Calculated properties

TlInF3 [I4/mmm] by HISS -> computed E_gap 4.21 eV
MnCu3Te4 [P-43m], neutral Mn-on-Te antisite defect, 32 atoms/cell by r2SCAN -> DOS within ~0.4 eV of E_F 0.552 states/eV per atom, spin polarisation of the electronic states near the Fermi level 30.30 %, M_tot per cell 15.87 μB, maximum local spin moment 4.533 μB
Cs3MnCl5 [I4/mcm], neutral Cl vacancy (next to 6 Cs), 36 atoms per supercell, pure elements as reference by PBEsol -> formation enthalpy 3.63 eV
NbMoN2 [Pmma], neutral N vacancy (next to 4 Mo and 2 Nb), 32 atoms/cell by PBEsol+DMFT -> largest long-lived d-shell local moment in the paramagnetic state 0.130 μB, largest instantaneous d-electron local moment 1.696 μB
CaTlSbCl6 [P312] by PBEsol (remark: without LO-TO splitting) -> ω_max(Γ) 243 1/cm
luzonite (Cu3AsS4), P-on-As substitution, on 1 of 4 sublattice sites by HSE06 (remark: doubtful: the average over energy may be far from the value at the Fermi level itself, and can even change the other way) -> DOS within ~0.4 eV of E_F 0.010 states/eV per atom
Ga5AlAsSb5 [Pm], Ge-on-Ga substitution (site 5 of 5), on 1 of 20 sublattice sites by SCAN+rVV10 (remark: doubtful: it includes the strain energy of another functional's geometry) -> substitution energy 0.88 eV
Ta5Pt [C2/m], (100) surface, 19.3 Å film by HISS -> computed E_gap 0.00 eV
PbSnSSe [P21/m], neutral Pb interstitial, 32-atom cell by r2SCAN -> largest host-atom relaxation distance 1.481 Å
SnS2 [I41/amd], Fe substituting for Sn, 1 in 8 by r2SCAN -> M_tot per cell 1.999 μB, maximum local spin moment 2.141 μB
V5GaB2 [I4/mcm], neutral vanadium vacancy (14-fold site), 32 atoms/cell by r2SCAN+SOC -> DOS within ~0.4 eV of E_F 0.540 states/eV per atom
HfGe2 [C2/c] by GAM -> DOS within ~0.4 eV of E_F 0.313 states/eV per atom